Simulation summary

HSE06 hybrid DFT gives the bismuth hafnium tantalum oxide BiHfTaO6 [#149] a calculated minimum vertical gap between the valence and conduction bands of 4.13 eV and a calculated band-gap energy (incl. SOC) of 2.79 eV.
HSE06 hybrid DFT gives the copper molybdenum oxide Cu2Mo4O13 [#13] a calculated minimum vertical gap between the valence and conduction bands of 2.07 eV.
HSE06 hybrid DFT gives the lutetium yttrium oxide Lu3YO6 [#206] a calculated minimum vertical gap between the valence and conduction bands of 5.53 eV.
HSE06 hybrid DFT gives Li2Ag2Zn2GeSiO8 [#4] a calculated minimum vertical gap between the valence and conduction bands of 3.29 eV, a calculated band-gap energy (incl. SOC) of 2.71 eV, a ρ of 5.04 g/cm^3 and a formation energy ΔE_cp relative to the most competing phases of 26 meV atom⁻¹.
HSE06 hybrid DFT gives K2TiO2(O2) [#20] a calculated minimum vertical gap between the valence and conduction bands of 4.50 eV, a ρ of 3.04 g/cm^3 and a formation energy ΔE_cp relative to the most competing phases of 59 meV atom⁻¹.
HSE06 hybrid DFT gives Pb2TeO6 [#149] a calculated minimum vertical gap between the valence and conduction bands of 2.69 eV and a calculated band-gap energy (incl. SOC) of 2.15 eV.
HSE06 hybrid DFT predicts that KBiTeS [P21/m] has a calculated minimum vertical gap between the valence and conduction bands of 2.18 eV and a calculated band-gap energy (incl. SOC) of 1.01 eV.
HSE06 hybrid DFT predicts that the copper titanium sulfide Cu4TiS4 [#121] has a calculated minimum vertical gap between the valence and conduction bands of 2.75 eV, a ρ of 4.47 g/cm^3 and a formation energy ΔE_cp relative to the most competing phases of 5 meV atom⁻¹.
HSE06 hybrid DFT predicts that the lithium strontium antimonide LiSrSb [#62] has a calculated minimum vertical gap between the valence and conduction bands of 1.20 eV and a calculated band-gap energy (incl. SOC) of 1.03 eV.
r2SCAN+U+rVV10 predicts that the rubidium copper oxide RbCu3O4 [#123] has a calculated minimum vertical gap between the valence and conduction bands of 1.49 eV.
HSE06 hybrid DFT gives the sodium chromium oxide Na2Cr2O7 [#147] a calculated minimum vertical gap between the valence and conduction bands of 2.88 eV.
HSE06 hybrid DFT predicts that SrGa12O19 magnetoplumbite has a calculated minimum vertical gap between the valence and conduction bands of 4.04 eV, a calculated band-gap energy (incl. SOC) of 4.04 eV, a ρ of 6.15 g/cm^3 and a formation energy ΔE_cp relative to the most competing phases of 16 meV atom⁻¹.